Computed values

With transition-state theory on HSE06-D3(BJ)//r2SCAN+rVV10, we obtain for the reaction O-H* + Ru(dmbd)(CO)3 → O-Ru(CO)3(dmbd·H)* (Ru(dmbd)(CO)3 = tricarbonyl(2,3-dimethylbutadiene)ruthenium) at a full inhibitor layer of bis(dimethylamino)dimethylsilane (bound by SiMe2(NMe2)2 + H* → SiC4H12N* + C2H7N; 2.1 per nm²) on OH-terminated amorphous SiO₂ (4.1 OH nm⁻²) (supercell area 1.45 nm², p_gas = 10 Pa) (remark: not checked against measurements; one patch of a glass that a learned potential made; the product can fall back, so it assumes a further step that takes 1 s; the slab has a lower form; with estimated vibrations) a log10 of net reaction events per site per second at 150 °C, disregarding competing reactions of -29.7, a log10 of net reaction events per site per second at 250 °C, disregarding competing reactions of -24.8 and a log10 of net reaction events per site per second at 350 °C, disregarding competing reactions of -22.8.